Computed values

Compound  Space group  System  Method  Result  observed
zinc orthosilicate-III  -  under +4.5% shear between [001] and [010]  PBEsol  computed energy gap 2.72 eV  unstrained Zn2SiO4 (willemite, R-3): band gap = 5.4 eV
tetragonal Ge$_3$SnSeTe$_3$  P4/mmm, tetragonal  -  PET-OMAD-S (machine-learned potential)  bulk modulus K 51 GPa  -
monoclinic CaTlInBr$_4$  Cm, monoclinic  -  PBEsol  m$_h$* (harmonic average over directions) 1.318 mₑ; arithmetic mean of the Voigt and Reuss shear moduli 7.03 GPa; Young's modulus E in the Hill approximation 17.46 GPa; Γ-point frequency of the computational cell's topmost phonon branch 201.8 cm⁻¹; ΔH$_{mix}$ relative to CaTl$_2$Br$_4$ (C2/m) and CaIn$_2$Br$_4$ (C2/m) 0.830 meV atom⁻¹; VRH Poisson's ratio 0.242  -
monoclinic SbNbO$_4$  P2$_1$/c, monoclinic  -  r2SCAN  E$_f$ -2.26 eV atom⁻¹  -